compound & space group & case & functional & remark & E$_{vac}$ − E$_{F}$ [eV] \\
\hline
PdNi$_{3}$(010) & C2/m & 6.4-Å-thick slab & DFT-HSE06 & doubtful: the cells may be in different spin or electronic states, so their differences needn't come from the stated change & 4.22 \\
Pt4AuCu & P4/mmm & (110) surface, 7.8 Å film & vdW-DF3-opt2 & - & 5.76 \\
Sc$_{6}$RuP$_{2}$(10$\bar{1}$0) & P$\bar{6}$2m & 12.4-Å-thick slab & DFT (LDA) & - & 2.34 \\
Zr$_{3}$Ru$_{2}$Si$_{4}$(010) & C2/m & 6.0-Å-thick slab & DFT-HSE06 & - & 4.22 \\